DFT results

Compound; System; Functional; Remark; Initial-state Zn 1s binding-energy shift (relative to its element's mean in the defect-free film) [eV]; Initial-state Zn 1s binding-energy shift (relative to the same atom without the defect) [eV]
amorphous Ga-Zn oxide (Ga:Zn = 1:2); "Zn atom (bonded to 4 O; 2.60 Å from the defect) at interstitial H (charge -1; as a hydroxyl; nearest metals Zn at 2.4 Å, Ga at 2.6 Å, Zn at 2.6 Å, Ga at 2.6 Å and Zn at 3.0 Å)"; r2SCAN; "not checked against measurements; a learned potential made the glass; metals trap two of the electrons, and in HSE06 such forms are almost never as stable as charge +1; without the cell's charged background, about 0.2 eV higher per unit of positive charge; with the core hole its sign may differ"; 0.37; 0.10